## Rb2NiMnBr6 (P4/mbm), transition: Néel
r2SCAN+U+rVV10 fit to orders, Monte Carlo results
T_N from exchange constants fitted to spin-configuration energies: 249 K

## LiMn2Te2I (Cmc21)
HSE results
theoretical energy gap: 3.47 eV

## V2WC2 (Cmcm)
r²SCAN results
theoretical density: 9.91 g/cm^3
energy relative to competing phases: 168 meV atom⁻¹
crystal binding energy relative to isolated atoms: 6.85 eV/atom
electronic DOS g(E_F): 0.53 per eV per atom

## LiBa2InS4 (C2)
r²SCAN results
net magnetization: 0.00 μB per atom